Calculations on an anatase cell of 16 TiO2 units with 1 La and 1 Ta occupying Ti positions (lowest arrangement found, stress-free, space group C2) with HSE06 on r2SCAN+rVV10 geometries (remark: not checked against measurements) yield a theoretical E_gap of 3.5 eV.
With HSE06-D3(BJ)//r2SCAN+rVV10 with a CCSD(T) cluster correction, we obtain for the etch step (*Si)SiCl3 + H2O(g) → *SiH + SiCl3(OH)(g) (H2O breaking the last Si-Si back bond) on (111) surface of silicon with every outermost atom terminated by a single hydrogen atom (1.15 nm² cell) (remark: not checked against measurements) an adsorption energy ΔE_ads of the unreacted species (more negative = more strongly bound) of -0.16 eV, a ΣE(isolated products) − ΣE(isolated reactants) of -0.53 eV, an energy change on forming the adsorbed products from the separated reactants of -0.87 eV and an energy required to desorb the volatile reaction product of 0.35 eV.
Calculations on V_Si-F_i in 4H-SiC (4H polytype, charge -2, spin 1/2, on the quasi-cubic site of Si, about Cs symmetry, nucleus: C with 4 Si at 1.86 to 1.90 Å, 2.86 Å from the atom with the most spin, mean of 2 alike) with HSE06 yield a ¹³C isotropic hyperfine parameter a_iso of 16.8 MHz, a b(¹³C) (where A∥ = a + 2b) of 3.93 MHz, a Voronoi atomic spin population ρ of 0.035 electrons, a s contribution to the site's PAW-sphere spin magnetisation of 0.003 electrons and an atomic p spin population ρp (PAW sphere) of 0.019 electrons.
With rev-vdW-DF2//r2SCAN+rVV10, we obtain for the H2O/amorphous SiO2 adsorption system, dried surface with strained, exposed silicon and 1.4 free OH per nm² (coverage 0.69 per nm², reacted: split into OH (on Si) and H (on O), 1 O-H bond opened) (remark: the same calculation in r2SCAN+rVV10 missed its lab check; one small patch, and a learned potential made the glass; the surface is metastable, as it has a lower form; other products may be lower) an energy of reactive adsorption from the gas phase, negative for exothermic adsorption of -1.75 eV.